Calculated properties

[GGA-PBEsol] NaRhSe2 [R-3m]: calculated band gap Eg = 0.50 eV
[r²SCAN] (10-10)-oriented As2 Mn1 Sc6 surface [P-62m], 6.2-Å-thick slab: calculated band gap Eg = 0.00 eV
[HSE] (10-10)-oriented Cu5 In1 surface [P-62m], 7.9-Å-thick slab: calculated band gap Eg = 0.00 eV
[HSE] Al1 Au1 Ni1 Zr1, (10-10) film, ≈11 Å thick, Au → Pd substitution at the outermost Au sites: calculated band gap Eg = 0.00 eV
[r²SCAN] (100)-oriented C3 Ti2 V1 surface [I4/mmm], 9.0-Å-thick slab: calculated band gap Eg = 0.00 eV
[HSE] (110)-oriented Ag13 In2 surface [P-1], 7.8-Å-thick slab: calculated band gap Eg = 0.00 eV
[HSE] (10-10)-oriented Ni1 Po1 surface [P63/mmc], 7.2-Å-thick slab: calculated band gap Eg = 0.00 eV
[HSE] (010)-oriented Mo1 Nb1 W4 surface [Amm2], 9.5-Å-thick slab: calculated band gap Eg = 0.00 eV
[HISS+SOC] (110)-oriented Ga1 Mg1 Ni2 surface [P4/mmm], 6.2-Å-thick slab: calculated band gap Eg = 0.00 eV
[r²SCAN] Co2 Fe1 Mn8 Pt1 [Pm]: calculated band gap Eg = 0.00 eV
[HSE12s] (100)-oriented Fe7 Mn1 surface [Cmmm], 5.6-Å-thick slab: calculated band gap Eg = 0.00 eV
[HSE] (10-10)-oriented Hf1 Mn1 Sb2 surface [P-3m1], 3.4-Å-thick slab: calculated band gap Eg = 0.00 eV
[HSE03] Si1 Te1 Zr1 [P4/nmm], sheet, 1 layer thick: calculated band gap Eg = 0.00 eV
[r²SCAN] (110)-oriented C1 Ge1 Si1 surface [I41md], 4.7-Å-thick slab: calculated band gap Eg = 0.66 eV
[BEEF-vdW] (11-20)-oriented Ca1 Mg5 P4 surface [P-3m1], 8.4-Å-thick slab: calculated band gap Eg = 1.27 eV
[GGA-PBEsol] Al1 Li1 Mo1 Os1 [F-43m]: calculated band gap Eg = 0.00 eV
[vdW-DF3-opt2] Fe1 Si1 Ti1 [Pnma]: calculated band gap Eg = 0.00 eV
[HSE] O5 S1 W2 [P4mm]: calculated band gap Eg = 1.64 eV
[HISS] (101)-oriented Fe1 Zn1 surface [P4/mmm], 10.5-Å-thick slab: calculated band gap Eg = 0.00 eV
[HSE] Ba4 Br5 P1 [Immm]: calculated band gap Eg = 2.38 eV
[HSE12s] (10-10)-oriented Mg6 Y2 Zr1 surface [P6/mmm], 7.7-Å-thick slab: calculated band gap Eg = 0.00 eV
[LDA+U] (001)-oriented O4 Si1 Ti1 surface [P21/c], 9.5-Å-thick slab: calculated band gap Eg = 2.31 eV
[MS1] Ag1 Cl6 Fr1 K1 Sc1 [F-43m]: calculated band gap Eg = 3.70 eV
[GGA-PBEsol] (11-20)-oriented Ni1 Pd2 Sc4 Zn1 surface [R-3m], 4.6-Å-thick slab: calculated band gap Eg = 0.00 eV
[HSE06+D3(BJ)] Cu1 O4 S1 [P21/m] (remark: not the ground state): calculated band gap Eg = 3.33 eV
[HISS] MnAg4Au4Cu2 [Cm]: calculated band gap Eg = 0.00 eV
[TASK] Pb4 S1 Se3 [P21/m]: calculated band gap Eg = 1.42 eV
[HSEsol+SOC] ScZrRuAg [P4mm]: calculated band gap Eg = 0.00 eV
[GW (G₀W₀@PBEsol)] Hf2 Li1 N3 [C2/m]: calculated band gap Eg = 2.66 eV
[HSE] Ca1 Cu2 Ge2 Sc1 [P-3m1]: calculated band gap Eg = 0.00 eV
[r2SCAN+SOC] HfTi7N4 [Imm2], (010) surface, 6.9 Å film: calculated band gap Eg = 0.00 eV
[HSE] Ba2 Ge1 La2 Si3 [Cm]: calculated band gap Eg = 0.00 eV